Compound; Symmetry; System; Theory; Remark; Substitution energy [eV]
cubic Ti4Ni2O; No. 227; Ni-site Mn (Mn_{Ni}), 1 in 8; HSE06; doubtful; 1.47